Formula & Functional & Remark & Activation energy from the adsorbed reactant [eV] \\
\hline
Al(C$_{2}$H$_{5}$)$_{3}$F(ads) → Al(C$_{2}$H$_{5}$)$_{2}$F(ads) + C$_{2}$H$_{5}$(ads) on Al$_{3}$Ta(110) with Al termination & optB88-vdW//rev-vdW-DF2 & the same calculation in rev-vdW-DF2 missed its lab check & 0.54 \\